{"compound": "amorphous HfO2 with 6.7 OH per nm²", "system": "reaction O-H* + Ta(NMe2)5 → O-Ta(NMe2)4* + HNMe2 (Ta(NMe2)5 = pentakis(dimethylamido)tantalum), 1.19 nm² cell, gas at 10 Pa", "method": "transition-state theory on HSE06-D3(BJ)//r²SCAN+rVV10", "remark": "r2SCAN+rVV10 missed its lab check on sticking probabilities; a lower, reacted state exists; an upper limit; no saddle was found; one patch of a glass that a learned potential made", "lg(r_net / s⁻¹) per site, competing pathways excluded, T = 150 °C": 4.1, "lg(r_net / s⁻¹) per site, competing pathways excluded, T = 250 °C": 4.1, "lg(r_net / s⁻¹) per site, competing pathways excluded, T = 350 °C": 4.0, "lg(r_net / s⁻¹) per site, competing pathways excluded, T = 450 °C": 4.0}
{"compound": "a-SiO2 surface covered with fluorine at 4.1 atoms/nm²", "system": "reaction F* + HfCl4 → Cl* + HfFCl3, lateral cell area 1.45 nm², under 10 Pa of gas", "method": "transition-state theory on optB88-vdW//r²SCAN+rVV10", "remark": "r2SCAN+rVV10 missed its lab check on sticking probabilities; an unconfirmed saddle; one patch of a glass that a learned potential made; the slab has a lower form; with estimated vibrations", "lg(r_net / s⁻¹) per site, competing pathways excluded, T = 150 °C": -4.7, "lg(r_net / s⁻¹) per site, competing pathways excluded, T = 250 °C": -3.9, "lg(r_net / s⁻¹) per site, competing pathways excluded, T = 350 °C": -3.3, "lg(r_net / s⁻¹) per site, competing pathways excluded, T = 450 °C": -2.8}
{"compound": "a-Si3N4 with 4.3 NH2/nm² and 4.3 NH/nm²", "system": "reaction Si(OH)(OtBu)3 → C12H27O4Si* + H* (by O-H scission, opening one of the surface's Si-N bonds; Si(OH)(OtBu)3 = tris(tert-butoxy)(hydroxy)silane), lateral cell area 1.16 nm², under 10 Pa of gas", "method": "transition-state theory on r²SCAN+rVV10", "remark": "this method missed its lab check on sticking probabilities; a lower path may exist; crowded by its periodic images; its edge-sharing tetrahedra may be unusually reactive; one patch of a glass that a learned potential made; the product can fall back, so it assumes a further step that takes 1 s; the slab has a lower form", "lg(r_net / s⁻¹) per site, competing pathways excluded, T = 150 °C": 1.9, "lg(r_net / s⁻¹) per site, competing pathways excluded, T = 250 °C": 0.6, "lg(r_net / s⁻¹) per site, competing pathways excluded, T = 350 °C": -2.0, "lg(r_net / s⁻¹) per site, competing pathways excluded, T = 450 °C": -4.0}
{"compound": "clean tungsten (110) surface", "system": "reaction MoCl5 → MoCl4* + Cl* at a full inhibitor layer of 1,3-diisopropylimidazol-2-ylidene (bound by IiPr → C9H15N2* + ½ H2; 1.3 per nm²), lateral cell area 1.48 nm², under 10 Pa of gas", "method": "transition-state theory on optB88-vdW//r²SCAN+rVV10", "remark": "not checked against measurements; an unconfirmed saddle; other bonds change too; the inhibitors move aside, over an unknown barrier; with estimated vibrations", "lg(r_net / s⁻¹) per site, competing pathways excluded, T = 250 °C": 3.6, "lg(r_net / s⁻¹) per site, competing pathways excluded, T = 400 °C": 3.1, "lg(r_net / s⁻¹) per site, competing pathways excluded, T = 550 °C": 2.7}
{"compound": "clean ruthenium (0001) surface", "system": "reaction HfCp(NMe2)3 → C11H22HfN3* + H* (by C-H scission; HfCp(NMe2)3 = (cyclopentadienyl)tris(dimethylamido)hafnium) at a full inhibitor layer of isopropanol (bound by iPrOH → C3H7O* + ½ H2; 3.8 per nm²), lateral cell area 1.57 nm², under 10 Pa of gas", "method": "transition-state theory on optB88-vdW//r²SCAN+rVV10", "remark": "not checked against measurements; assumes that the H is carried off; the inhibitors move aside, over an unknown barrier; with estimated vibrations", "lg(r_net / s⁻¹) per site, competing pathways excluded, T = 150 °C": -13.2, "lg(r_net / s⁻¹) per site, competing pathways excluded, T = 250 °C": -12.0, "lg(r_net / s⁻¹) per site, competing pathways excluded, T = 350 °C": -11.1}
{"compound": "hydroxylated monoclinic ZrO2(-111), with 4.5 bridging OH per nm²", "system": "reaction O-H* + Zr(NMe2)4 → O-Zr(NMe2)3* + HNMe2 (Zr(NMe2)4 = tetrakis(dimethylamido)zirconium) at a full inhibitor layer of bis(dimethylamino)dimethylsilane (bound by SiMe2(NMe2)2 + H* → SiC4H12N* + C2H7N; 2.3 per nm²), less one molecule per cell,, 1.33 nm² cell, gas at 10 Pa", "method": "transition-state theory on r²SCAN+rVV10", "remark": "not checked against measurements; with estimated vibrations", "lg(r_net / s⁻¹) per site, competing pathways excluded, T = 150 °C": 4.2, "lg(r_net / s⁻¹) per site, competing pathways excluded, T = 250 °C": 4.1, "lg(r_net / s⁻¹) per site, competing pathways excluded, T = 350 °C": 4.0}
{"compound": "bare Mo(110)", "system": "reaction HfCp(NMe2)3 → Hf(NMe2)3* + C5H5* (HfCp(NMe2)3 = (cyclopentadienyl)tris(dimethylamido)hafnium), 1.12 nm² cell, gas at 10 Pa", "method": "transition-state theory on optB88-vdW//r²SCAN+rVV10", "remark": "r2SCAN+rVV10 missed its lab check on sticking probabilities; a higher saddle may lie on the way; crowded by its periodic images; the saddle covers only part of the step; with estimated vibrations", "lg(r_net / s⁻¹) per site, competing pathways excluded, T = 150 °C": 3.0, "lg(r_net / s⁻¹) per site, competing pathways excluded, T = 250 °C": 4.0, "lg(r_net / s⁻¹) per site, competing pathways excluded, T = 350 °C": 3.9, "lg(r_net / s⁻¹) per site, competing pathways excluded, T = 450 °C": 3.5}
{"compound": "Cu2O(100) model of the Cu native oxide, with 5.6 bridging OH sites per nm²", "system": "reaction C2H3O2* + H2O → AcOH + OH* at a full inhibitor layer of acetic acid (bound by AcOH + OH* → C2H3O2* + H2O; 5.6 per nm²), lateral cell area 1.43 nm², under 10 Pa of gas", "method": "transition-state theory on r²SCAN+rVV10", "remark": "this method missed its lab check on layers' densities and losses; the reference surface relaxed to a lower form; the top comes before the co-reactant splits", "lg(r_net / s⁻¹) per site, competing pathways excluded, T = 150 °C": -4.2, "lg(r_net / s⁻¹) per site, competing pathways excluded, T = 250 °C": -3.4, "lg(r_net / s⁻¹) per site, competing pathways excluded, T = 350 °C": -2.8, "lg(r_net / s⁻¹) per site, competing pathways excluded, T = 450 °C": -2.3}